crystal & symmetry & system & expt. & method & remark & result \\
\hline
Cs2NbVS5 & Cm & (111) surface & - & r²SCAN & - & surface energy γ 0.16 J/m2 \\
(1 1 1) K6OSe2 surface & Cmce & - & - & r²SCAN & - & surface energy γ 0.26 J/m2 \\
Co4Pt4Ga & I4/mmm & - & - & r²SCAN & - & atomic volume 13.4 Å^3/atom \\
Bi2ZnZrO6 & P21 & - & - & r²SCAN+rVV10 & - & ΔHf -2.09 eV/atom \\
TaWOs4Al2 & P4/mmm & - & - & r²SCAN & - & net magnetic moment μ 0.00 Bohr magnetons per atom \\
Cr2IrSe5 & Pnma & - & - & r²SCAN+rVV10 & - & atomic volume 19.6 Å^3/atom \\
Sc3HfH8 & Cmmm & - & - & r²SCAN & - & bulk modulus B0 114 GPa \\
NaAgBiSnO6 & C2 & - & - & r²SCAN & - & atomic volume 14.6 Å^3/atom \\
ScGa5As & Pmm2 & - & - & r²SCAN & - & ρ_calc 5.42 g/cm^3; ΔE vs. competing phases 67 meV atom⁻¹; cohesive energy Ec 3.40 eV/atom; electronic density of states at the Fermi level N(EF) 0.25 per eV per atom \\
Ag5Fe3F14 & R-3m & - & - & r²SCAN & the magnetic order is undecided & FM stabilisation energy against the most favourable competing order -75 meV per magnetic atom \\
CoBe3O & P-4m2 & - & - & GGA-PBEsol & - & ΔHf -1.18 eV/atom \\
Na8ZnMn2O3F8 & P3m1 & - & - & HSE & - & net magnetic moment μ 0.00 Bohr magnetons per atom \\
ScRuTe3 & P21/m & spin polarization neglected & - & r²SCAN+rVV10 & - & atomic volume 26.1 Å^3/atom \\
strontium zirconium trioxide & Imma & - & - & diffusion Monte Carlo on cohesion (with LDA's fixed nodes) & - & DMC cohesive energy 6.74 eV/atom \\
BaMn2Ge4As3 & Amm2 & - & - & DFT-LDA & - & EFM − E_min (minimum over collinear and non-collinear orders) 258 meV per magnetic atom \\
zinc-blende lithium bromide & - & - & LiBr (NaCl structure, Fm-3m): band gap = 7.6 eV & HSE & - & theoretical electronic band gap 6.17 eV \\